Computed values

We ran HSE on a (100)-oriented surface of Li<sub>2</sub>TlAsS<sub>4</sub> (I-42m) (d<sub>slab</sub> = 9.9 Å) and found that its calculated E<sub>g</sub>^dir is 2.957 eV.
We ran HSE on RbMgSb (P4/nmm) and found that its calculated E<sub>g</sub>^dir is 1.693 eV and its harmonic mean of the directional hole effective masses is 0.511 m0.
When ordered LiBr<sub>0.5</sub>I<sub>0.5</sub> (I-42d) is calculated with GGA-PBEsol, the calculated E<sub>g</sub>^dir is 4.323 eV.
We ran HSE on B2NP (P-4m2) and found that its calculated E<sub>g</sub>^dir is 2.190 eV.
When a (100)-oriented surface of K<sub>2</sub>TlBr<sub>3</sub> (Immm) (d<sub>slab</sub> = 9.3 Å) is calculated with GGA-PBEsol, the calculated E<sub>g</sub>^dir is 3.380 eV.
When a 2D sheet of MgMn<sub>2</sub>O<sub>8</sub> (P-3m1) (3-layer) is calculated with r2SCAN+rVV10, the calculated E<sub>g</sub>^dir is 1.905 eV.
When a (10-11)-oriented surface of calcia (P6<sub>3</sub>/mmc) (d<sub>slab</sub> = 8.3 Å) is calculated with SCAN, the calculated E<sub>g</sub>^dir is 2.662 eV. Experimentally, bulk CaO (NaCl structure, Fm-3m) has a smallest direct gap of 6.88 eV (2 K, at X).
When a sheet of PdGeSe4 (P2/m) (1 layer) is calculated with vdW-DF-cx, the calculated E<sub>g</sub>^dir is 0.700 eV.